DFT results

We ran HSE06 on the (001) surface of RaTe (Fm-3m) (10.7 Å film) and found that its nearest-neighbor distance averaged over all atoms is 3.574 Å, its z_max − z_min of the slab's atomic positions is 7.226 Å and its shortest nearest-neighbor distance is 3.536 Å.

When the (001) face of orthorhombic Co₃Si (cobalt silicide) (Cmcm) (3.6 Å thick film) is calculated with PBEsol, the DOS within ~0.2 eV of E_F is 1.425 states/eV per atom, the degree of spin polarisation around E_F is -54.75 % and the largest local spin magnetic moment μ_spin is 1.694 Bohr magnetons.